First-principles data

Hg3SSe2 in Imm2
functional: PBEsol
E_f: -0.2 eV atom⁻¹

VTiZr2C4 in Pmmm
functional: SevenNet-l3i5 (machine-learned potential)
shear modulus (VRH average): 163.7 GPa
isotropic Young's modulus in the Voigt–Reuss–Hill (VRH) scheme: 397.1 GPa